First-principles data

At the r²SCAN on r²SCAN+rVV10 geometries level, a free-standing (-111) slab of monoclinic (P21/c) ZrO2 with 6 cation layers (In-doped at the slab center, 2 In on Zr sites and 1 oxygen vacancy per 44 Å², unpassivated) (remark: not checked against measurements) shows an In incorporation energy per In (bixbyite In2O3 in, monoclinic ZrO2 out) of 1.002 eV per In and a doping-induced change in vacuum-level offset (absolute value) of 0.12 eV.